First-principles data

* V3Al3Bi2Sb (space group C2): PBE average nearest-neighbor distance around Bi (CN = 14) 3.089 Å, average nearest-neighbor distance around Sb (CN = 14) 3.074 Å